When an N atom (bonded to 3 Ga at 1.84 Å; 2.3 Å from the defect's centre; 6.4 Å into the GaN from the interface at the N face (000-1) of GaN) at a Ga vacancy (charge -3; 4.2 Å into the GaN from the interface at the N face (000-1) of GaN) in a stack of Al₂O₃-on-GaN heterostructure with (0001) substrate orientation is calculated with r2SCAN ΔSCF on HSE06 geometries (remark: atoms' shifts narrowly missed their lab check; one small model of the interface; the glass has partly ordered), the N 1s chemical shift relative to the same atom in the absence of the defect is -2.40 eV.
When an N atom (in Cl2H3N2Si; bonded to H, N and Si) of the adsorbed product of the step N-SiCl3* + N2H4 → N-SiCl2(NHNH2)* + HCl (earlier: SiCl4 binds at N-H and loses Cl as HCl) on β-Si₃N₄(0001) surface with 6.0 NH₂ and 6.0 NH groups per nm² (θ = 0.67 nm⁻²) is calculated with r2SCAN ΔSCF on r2SCAN+rVV10 geometries (remark: not checked against measurements; the product may have lower forms), the chemical shift ΔE_b of the nitrogen 1s binding energy relative to nitrogen bonded to 2 hydrogen atoms and to nitrogen in N₂H₄ vapour is -1.98 eV, the N 1s BE shift due to initial-state effects (ref. N bound to 2 H and N in N₂H₄ vapour) is -0.02 eV and the ΔBE_final-state(N 1s) vs. N bonded to 2 H and N in N₂H₄(g) is -1.96 eV.
When the N–Cu complex (N_O–Cuᵢ) in alpha-aluminum(III) oxide (charge 0, atom: N with 4 Al at 1.85 to 1.97 Å and 1 Cu at 1.92 Å, part of the defect) is calculated with r2SCAN ΔSCF (remark: such values missed their lab check), the N 1s core-level binding energy shift relative to substitutional N on the O site in charge state -1 is 1.17 eV, the initial-state N 1s binding-energy shift with respect to the N_O defect with charge -1 is 1.43 eV and the final-state screening term in ΔE_B(N 1s) relative to N_O(q = -1) is -0.26 eV.
When an N atom (bonded to 3 Si at 1.77 to 1.81 Å; 1.5 Å from the defect's centre; 1.9 Å into the Si from the interface) at a Si vacancy (charge 0; 2.5 Å into the Si from the interface) in a stack of Si₃N₄/Si(001) is calculated with PBEsol ΔSCF on HSE06 geometries (remark: atoms' shifts narrowly missed their lab check; one small model of the interface; atoms move off their sites; includes this model's interface dipole), the N 1s core-level shift with respect to the mean binding energy in the interior of a-Si₃N₄ without the defect is -0.26 eV, the initial-state part of ΔE_B(N 1s) w.r.t. the mean E_B of interior sites in amorphous Si₃N₄ with the defect absent is 0.70 eV and the ΔBE(N 1s), final-state component, w.r.t. avg. BE inside defect-free a-Si₃N₄ is -0.96 eV.
We ran r2SCAN ΔSCF on HSE06 geometries on an N atom (bonded to 3 Si at 1.71 to 1.73 Å; 3.4 Å from the defect's centre; 1.9 Å into the amorphous Si4O5N2 from the interface) at an N dangling bond (backed by two Si) with added F (charge 0; 5.0 Å into the amorphous Si4O5N2 from the interface) in a stack of Si₄O₅N₂/Si(001) (remark: atoms' shifts narrowly missed their lab check; one small model of the interface) and found that its N 1s core-level shift with respect to the mean binding energy in the interior of a-Si₄O₅N₂ without the defect is 0.05 eV.
We ran PBEsol ΔSCF on r2SCAN geometries on interstitial Ni in wurtzite GaN in P63mc (charge 0, atom: N with 4 Ga at 1.87 to 1.96 Å, 3.5 Å from the defect) (remark: such values missed their lab check) and found that its ΔBE(N 1s) vs. defect-free bulk is 0.16 eV.
When an N atom (in C4H12N2Si; bonded to 2 C and Si, and to Ir of the surface) of reacted SiH2(NMe2)2 (split into C4H12N2Si (on Ir) and 2 × H (on Ir)) on uncovered (111) face of iridium (θ = 0.98 nm⁻²) is calculated with PBEsol ΔSCF on r2SCAN+rVV10 geometries (remark: not checked against measurements; other products may be lower), the core-level N 1s binding-energy shift (relative to N bonded to 2 C and Si in gaseous SiH2(NMe2)2, after adding the adsorbate-free surface's work function) is 0.57 eV.
We ran RPBE ΔSCF on r2SCAN+rVV10 geometries on an N atom (in C4H12N2Ti; bonded to 2 C and Ti; one of 2 alike) of the adsorbed product of the step Ti(NMe2)3* → Ti(NMe2)2* + NMe2* (earlier: Ti(NMe2)4 dissociates at its bond to NMe2) on uncovered (111) face of copper (θ = 1.14 nm⁻²) (remark: not checked against measurements; the product may have lower forms; the hole is probably overscreened in this small cell) and found that its N 1s binding energy shift with respect to N bound to 2 C and one Ti in gas-phase TDMAT (work function of the adsorbate-free surface added) is -0.07 eV.
We ran PBEsol ΔSCF on r2SCAN+rVV10 geometries on an N atom (bonded to 3 C; one of 2 alike) of intact adsorbed 1,3-dimethylimidazol-2-ylidene on uncovered (0001) face of cobalt (θ = 1.19 nm⁻²) (remark: not checked against measurements; the hole is probably overscreened in this small cell) and found that its core-level N 1s binding-energy shift (relative to N bonded to 3 C in gaseous IMe, after adding the adsorbate-free surface's work function) is -0.19 eV.
When an N atom (bonded to 2 C and Sn; one of 2 alike) of intact adsorbed Sn(NMe2)4 on clean monoclinic ZrO₂(1̄11) slab (θ = 0.75 nm⁻²) is calculated with HSE06 ΔSCF on r2SCAN+rVV10 geometries (remark: not checked against measurements), the N 1s binding energy shift with respect to N bound to 2 C and one Sn in gas-phase TDMASn is -1.10 eV.
We ran HSE06 ΔSCF on an N atom (bonded to 2 Si at 1.63 Å with an angle of 121°; 3.8 Å from the defect's centre; 3.4 Å into the amorphous Si3N4 from the interface) at a Si dangling bond (backed by three N) with B in place of the Si (charge -2; 6.6 Å into the amorphous Si3N4 from the interface) in a stack of SiO₂ on the Si₃N₄ substrate (remark: atoms' shifts narrowly missed their lab check; one small model of the interface; its carriers may lie in a trap of the stack's own) and found that its N 1s chemical shift relative to the same atom in the absence of the defect is -3.13 eV.
When an N atom (in C8H24N4Ta; bonded to 2 C and Ta, and to Mo of the surface; N-C 1.46 to 1.47 Å, N-Ta 2.15 Å, N-surface Mo 2.27 Å) of reacted Ta(NMe2)5 (split into C8H24N4Ta (on Mo) and C2H6N (on Mo)) on uncovered (110) face of molybdenum (θ = 0.89 nm⁻²) is calculated with r2SCAN ΔSCF on r2SCAN+rVV10 geometries (remark: not checked against measurements; other products may be lower), the core-level N 1s binding-energy shift (relative to N bonded to 2 C and Ta in gaseous Ta(NMe2)5, a mean over 5 such atoms, after adding the adsorbate-free surface's work function) is 0.71 eV, the initial-state part of the N 1s shift (relative to N bonded to 2 C and Ta in gaseous Ta(NMe2)5, a mean over 5 such atoms, after adding the adsorbate-free surface's work function) is 2.79 eV and the final-state (screening) part of the N 1s shift (relative to N bonded to 2 C and Ta in gaseous Ta(NMe2)5, a mean over 5 such atoms, after adding the adsorbate-free surface's work function) is -2.08 eV.
When an N atom (bonded to 2 H and C; N-C 1.46 Å) of gaseous ethylenediamine (isolated molecule) is calculated with CCSD(T) with a fixed core hole on r2SCAN+rVV10 geometries, the XPS chemical shift of N 1s vs. N bonded to 3 H in NH₃(g) is -0.97 eV.
We ran PBEsol ΔSCF on r2SCAN+rVV10 geometries on an N atom (bonded to 2 C, and to Zn of the surface) of intact adsorbed pyridine on ZnO(0001) (wurtzite, hydroxylated, 5.6 bridging OH/nm²) (θ = 0.92 nm⁻²) (remark: not checked against measurements; the slab has an unscreened polarization field; a bond of the surface opens; less sure, as electrons probably drifted into a level that the hole pulls down) and found that its core-level binding-energy shift of N 1s with respect to N bonded to 2 C in pyridine vapor is -1.04 eV.
We ran r2SCAN ΔSCF on r2SCAN+rVV10 geometries on an N atom (bonded to 3 Si of the surface) of reacted NF3 (split into N (on Si) and 3 × F (on Si)) on Si(100)-(2×1) with two F atoms per dimer, one at each end (θ = 0.85 nm⁻²) (remark: not checked against measurements; other products may be lower) and found that its XPS chemical shift of N 1s vs. N bonded to 3 F in NF₃(g) is -10.18 eV, its initial-state term of ΔE_B(N 1s) relative to N attached to 3 F in NF₃ gas is -6.05 eV and its screening contribution to the N 1s binding energy shift with respect to N bound to 3 F atoms in gaseous NF₃ is -4.13 eV.
When an N atom (bonded to 2 C and Hf, and to Si of the surface) of intact adsorbed HfCp(NMe2)3 on clean NiSi(010) (Pnma setting, b the shortest axis) (θ = 0.44 nm⁻²) is calculated with RPBE ΔSCF on r2SCAN+rVV10 geometries (remark: not checked against measurements; the thin slab distorts; the surface is metastable, as it has a lower form), the core-level N 1s binding-energy shift (relative to N bonded to 2 C and Hf in gaseous HfCp(NMe2)3, a mean over 3 such atoms, after adding the adsorbate-free surface's work function) is 1.28 eV.
We ran r2SCAN ΔSCF on r2SCAN+rVV10 geometries on an N atom (in C10H24N3W; bonded to C and W) of the adsorbed product of the step O-H* + W(NtBu)2(NMe2)2 → O-W(NtBu)2(NMe2)* + HNMe2 on hydroxylated monoclinic HfO2(-111), with 2.3 terminal OH and 2.3 bridging OH per nm² (coverage 0.76 per nm²) (remark: not checked against measurements; the product may have lower forms) and found that its core-level N 1s binding-energy shift (relative to N bonded to C and W in gaseous W(NtBu)2(NMe2)2) is 0.29 eV, its initial-state part of the N 1s shift (relative to N bonded to C and W in gaseous W(NtBu)2(NMe2)2) is 1.23 eV and its final-state (screening) part of the N 1s shift (relative to N bonded to C and W in gaseous W(NtBu)2(NMe2)2) is -0.94 eV.
When an N atom (in F2N; bonded to 2 F, and to Pd of the surface) of reacted NF3 (split into F2N (on Pd) and F (on Pd)) on bare Pd(111) (coverage 0.95 per nm²) is calculated with r2SCAN ΔSCF on r2SCAN+rVV10 geometries (remark: not checked against measurements; other products may be lower), the XPS chemical shift of N 1s vs. N bonded to 3 F in NF₃(g) (adsorbate-free surface work function added) is -8.23 eV, the N 1s binding-energy shift excluding final-state relaxation, with the pre-adsorption surface work function added (reference: N bonded to 3 F in gas-phase NF₃) is -2.88 eV and the final-state (FS) term of the N 1s CLS (ref. N bound to 3 F in NF₃ gas, adsorbate-free surface WF added) is -5.35 eV.
When an N atom (in C7H11HfN; bonded to 2 C and Hf; accepting 2 H bonds from O) of the adsorbed product of the step O-H* + O-Hf(C5H5)(NMe2)2* → (O)2Hf(C5H5)(NMe2)* + HNMe2 (earlier: HfCp(NMe2)3 binds at O-H and loses NMe2 as HNMe2) on hydroxyl-terminated hexagonal La₂O₃(0001) with a surface OH density of 10.0 nm⁻² (θ = 0.83 nm⁻²) is calculated with r2SCAN ΔSCF on r2SCAN+rVV10 geometries (remark: not checked against measurements; one of several forms of this termination; the surface is metastable, as it has a lower form; the product may have lower forms; a little less sure, as it converged slowly), the N 1s CLS referenced to N bonded to 2 C and Hf in free CpHf(NMe2)3, average of 3 like atoms is -0.93 eV and the ΔBE_FS(N 1s) vs. N bonded to 2 C and Hf in gas-phase CpHf(NMe2)3, averaged over 3 such atoms is -0.79 eV.
We ran HSE06 ΔSCF on r2SCAN+rVV10 geometries on an N atom (in a molecule with no bond to the surface; bonded to H and 2 C; accepting an H bond from O) of intact adsorbed HNEtMe on am-SiO₂ with a surface OH concentration of 4.1 per nm² (θ = 0.69 nm⁻²) (remark: not checked against measurements; one small patch, and a learned potential made the glass; the surface is metastable, as it has a lower form; at best metastable, as a reacted form is lower) and found that its core-level N 1s binding-energy shift (relative to N bonded to H and 2 C in gaseous HNEtMe) is 0.70 eV.
We ran r2SCAN ΔSCF on N on P's site next to a vacancy of P in zinc-blende InP in F-43m (charge -1, atom: N with 4 In at 2.22 to 2.28 Å, part of the defect) (remark: such values missed their lab check; one k-point can split like atoms by about 0.3 eV) and found that its N 1s core-level binding energy shift relative to substitutional N on the P site in charge state 0 is -0.50 eV, its initial-state N 1s binding-energy shift with respect to the N_P defect with charge 0 is -0.46 eV and its final-state screening term in ΔE_B(N 1s) relative to N_P(q = 0) is -0.04 eV.
We ran r2SCAN ΔSCF on the Mg–vacancy complex (Mg_B–V_N) in cubic boron nitride (charge +2, atom: N with 3 B at 1.50 to 1.52 Å and 1 Mg at 1.90 Å, 1.9 Å from the defect) (remark: such values missed their lab check) and found that its ΔBE(N 1s) vs. defect-free bulk is -0.47 eV, its N 1s initial-state CLS vs. defect-free bulk is -0.57 eV and its screening contribution to the N 1s binding-energy shift with respect to the pristine crystal is 0.10 eV.
When an N atom (bonded to 2 H and C, and to Ta of the surface) of intact adsorbed aniline on uncovered (110) face of tantalum (θ = 0.81 nm⁻²) is calculated with r2SCAN ΔSCF on r2SCAN+rVV10 geometries (remark: not checked against measurements), the core-level N 1s binding-energy shift (relative to N bonded to 2 H and C in gaseous aniline, after adding the adsorbate-free surface's work function) is 0.41 eV, the initial-state part of the N 1s shift (relative to N bonded to 2 H and C in gaseous aniline, after adding the adsorbate-free surface's work function) is 3.07 eV and the final-state (screening) part of the N 1s shift (relative to N bonded to 2 H and C in gaseous aniline, after adding the adsorbate-free surface's work function) is -2.66 eV.
We ran HSE06 ΔSCF on r2SCAN geometries on the B–Hf complex (B_Al–Hf_Al) in aluminium nitride (charge -1, atom: N with 1 B at 1.67 Å, 2 Al at 1.89 Å and 1 Hf at 2.07 Å, 1.7 Å from the defect) (remark: such values missed their lab check; the ground state's spin is unsure) and found that its ΔBE(N 1s) vs. defect-free bulk is -0.47 eV.
We ran PBEsol ΔSCF on r2SCAN geometries on the N–S complex (N_As–S_As) in gallium monoarsenide (charge +1, atom: N with 4 Ga at 2.03 to 2.10 Å, part of the defect) (remark: such values missed their lab check; one k-point can split like atoms by about 0.3 eV) and found that its N 1s core-level binding energy shift relative to substitutional N on the As site in charge state 0 is 0.27 eV.